Calculated properties

At the r2SCAN+rVV10 level, the etch step F2(g) → F (near the surface, with no covalent bond to it) + F (on 1 Mo) (F2 breaking its F-F bond) on bare α-MoO3(010) (1.29 nm² cell) (remark: the slab may be too thin) shows a F-F distance at the transition state, a bond that the reaction breaks of 1.71 Å and a lower bound on the imaginary frequency of the first-order saddle point of 314 cm⁻¹.

According to RPBE//rev-vdW-DF2, the reaction Cu(cyclo[CCH2CH2CHCHCH2CH2CH])* → Cu* + cyclo[CCH2CH2CHCHCH2CH2CH]* on Al/Cu-terminated θ-CuAl2(101) (remark: the saddle has no imaginary mode on a rigid slab; the saddle is mainly another motion than the bond's breaking) has an energy barrier for the surface reaction from the adsorbed initial state of 0.26 eV.

At the r2SCAN level, an O atom (bonded to 2 In and 2 Zn; 2.69 Å from the defect) at an O vacancy with one H 2.4 Å away (charge -1; as H on metal; the missing O was bonded to 1 Ga and 2 Zn; the metals nearest to the vacant site are Zn at 1.5 Å, Ga at 1.6 Å, Zn at 1.6 Å, Zn at 3.5 Å and Ga at 3.6 Å) in InGaZnO4 (amorphous, low density, 5.24 g/cm³) (remark: not checked against measurements; a learned potential made the glass; metals trap two of the electrons, and in HSE06 such forms are almost never as stable as charge +1; without the cell's charged background, about 0.2 eV higher per unit of positive charge; with the core hole its sign may differ) shows an initial-state O 1s binding energy relative to the average for oxygen in the defect-free film of -0.14 eV and a ΔE_B(O 1s, initial state) with respect to the same site in the defect-free cell of -0.10 eV.

At the LAK on r2SCAN geometries level, a Ga atom (bonded to 4 O; 3.36 Å from the defect) at interstitial H (charge -1; as H on metal; nearest metals Zn at 1.7 Å, Ga at 1.7 Å, Ga at 3.2 Å, Ga at 3.3 Å and Ga at 3.4 Å) in a-GaZnO (Ga:Zn = 2:1) (remark: such values missed their lab check; a learned potential made the glass; usually not the lowest form at this charge; includes a lasting rearrangement of the glass) shows a C_Q (e²qQ/h) of ⁷¹Ga of 23.8 MHz.

At the r2SCAN level, a Ga atom (bonded to 4 O; 3.55 Å from the defect) at interstitial H (charge +1; as a hydroxyl; nearest metals Ga at 2.4 Å, Ga at 2.4 Å, Ga at 3.0 Å, Ga at 3.1 Å and In at 3.4 Å) in amorphous In-Ga oxide (In:Ga = 1:2) (remark: such values missed their lab check; a learned potential made the glass) shows a C_Q (e²qQ/h) of ⁷¹Ga of -14.8 MHz and an EFG asymmetry parameter η of 0.88.

At the rev-vdW-DF2 level, magnesium cluster (n = 2) on a bare MgO(100) substrate (lowest form found, unreacted with the surface) (remark: the same calculation in r2SCAN+rVV10 missed its lab check) shows an energy gain per atom on clustering of isolated adatoms (positive if clustering is favourable) of 0.00 eV, an energy cost of splitting off one atom as an isolated adatom of -0.01 eV, an energy per atom above the bulk-metal reference of 1.01 eV and a per-atom atomisation energy of the adsorbed cluster into gas-phase atoms, leaving the clean slab of 0.36 eV.

At the r2SCAN on r2SCAN+rVV10 geometries level, an unsupported (001) nanosheet comprising 6 cationic layers of m-Hf0.5Zr0.5O2 (P21/c) (Hf and Zr in alternate planes, 2×1 cell, bare, doped with 1 La for Hf and 1 interstitial H per 53 Å² cell, dopants in the second cation layer at the face with the lower vacuum level before doping) (remark: the same calculation in r2SCAN+rVV10 missed its lab check; includes a move of the H to the surface) shows a segregation energy E_seg relative to the centre of the film (negative if favourable) of -0.193 eV per La.

According to PBEsol with a finer k-mesh on r2SCAN+rVV10 geometries, a short-circuited Rh(111)/Hf0.5Zr0.5O2(111)/Rh(111) capacitor with the film in the ferroelectric Pca2_1 phase (6 cation planes thick, ordered alloy, fcc Rh strained to fit the film, abrupt single-domain model, polarization counted from cubic fluorite, with 1 O added for each outermost cation at its top interface, at the bottom electrode) (remark: the same calculation in r2SCAN+rVV10 missed its lab check; includes any change in the interface's bonding) has a change in electron Schottky barrier height on polarization reversal (P away from minus toward the electrode) of 0.01 eV.

At the DD-PBE0 on HSE06 geometries level, a defect pair of a N-on-O substitution and an Y-on-Zr substitution in HfZrO4 [Pc, monoclinic] (polar orthorhombic phase, Hf and Zr in alternate (001) planes, charge +1, spin 1/2, on the O site with 2 Hf and 1 Zr at a mean 2.11 Å, about C1 symmetry, nucleus: Hf with 6 O at 2.07 to 2.29 Å and 1 N at 2.23 Å, 2.23 Å from the atom with the most spin) (remark: the isotropic part lacks core polarization) shows an isotropic hyperfine coupling constant of ¹⁷⁷Hf of 7.49 MHz and a dipolar ¹⁷⁷Hf hyperfine coupling constant T (A∥ = a_iso + 2T) of 4.08 MHz.

According to HSE06-D3//r2SCAN+rVV10, HBr adsorbate on NH2-modified α-cristobalite SiO2(101) (NH2: 4.9 nm⁻²) (coverage 0.61 per nm², intact) (remark: not checked against measurements; the surface is metastable, as it has a lower form; at best metastable, as a reacted form is lower in r2SCAN+rVV10) has a binding energy to the surface (negative if bound) of -0.45 eV.

At the rev-vdW-DF2 level, the reaction HfCp(NH)Cl3* → HfCp(NH)Cl2* + Cl* on Hf/N-terminated HfN(100) (remark: this method puts whole depositions too far uphill) shows a ΔE_r (each adsorbed species calculated separately) of 0.04 eV.

At the r2SCAN level, interstitial F in V2N [P-31m] (under 1 bar of F2, if no compound forms) (remark: not checked against measurements; beyond the dilute limit, so only a formal value) shows a base-10 logarithm of the solid solubility of fluorine at 100 °C in atoms per matrix atom of 4.2, a base-10 logarithm of the solid solubility of fluorine at 400 °C in atoms per matrix atom of 0.1 and a base-10 logarithm of the solid solubility of fluorine at 800 °C in atoms per matrix atom of -1.7.

At the r2SCAN level, wurtzite ZnO with Mn on 33.3% of the cation sites (stress-free, one quasi-random Zn32Mn16O48 cell, lowest unconstrained path found for polarization reversal in 48 formula units) (remark: not checked against measurements; an electronic state is unsure; a structure has almost no gap, so the k-mesh may be too coarse; its saddle is one of uniform reversal) shows a polarization switching barrier of 82.4 meV per formula unit.

At the LAK on r2SCAN geometries level, an O atom (of a hydroxyl; neighbours Zn at 2.01 Å (which has 4 O), In at 2.10 Å (5 O), In at 2.54 Å (6 O); H at 0.997 Å; 1.0 Å from the defect) at interstitial H (charge +1; as a hydroxyl; nearest metals Zn at 2.3 Å, Zn at 2.5 Å, In at 2.8 Å, In at 2.8 Å and In at 3.0 Å) in a-InZnO (In:Zn = 1:3) (remark: such values missed their lab check; a learned potential made the glass; includes a lasting rearrangement of the glass) shows an oxygen-17 quadrupolar coupling C_Q of -4.70 MHz and an EFG asymmetry parameter η of 0.46.

According to one-shot HSE06 on r2SCAN+rVV10 orbitals and geometries, an unsupported (-101) nanosheet comprising 8 cationic layers of m-HfO2 (P21/c) (with 4 H2O taken up on each face per 35 Å² cell) (remark: the same calculation in r2SCAN+rVV10 missed its lab check) has a surface energy γ (mean of both faces, relative to the crystal and free H2O at 0 K) of -0.46 J/m^2.

At the transition-state theory with Eckart tunneling on PW6B95-D3(BJ)//ωB97X-D3(BJ) level, the gas-phase exchange Mo(CH2CHCH2)Cp(CO)2 + Al(CH3)2Cl = MoCpCl(CO)2 + Al(CH2CHCH2)(CH3)2 (remark: not checked against measurements; one step's saddle wasn't found in DFT) shows a decadic logarithm of the reaction rate constant in cm³ per molecule per second at 100 °C in the high-pressure limit of -32.4, a decadic logarithm of the reaction rate constant in cm³ per molecule per second at 200 °C in the high-pressure limit of -27.2, a decadic logarithm of the reaction rate constant in cm³ per molecule per second at 300 °C in the high-pressure limit of -24.2 and a decadic logarithm of the reaction rate constant in cm³ per molecule per second at 400 °C in the high-pressure limit of -22.6.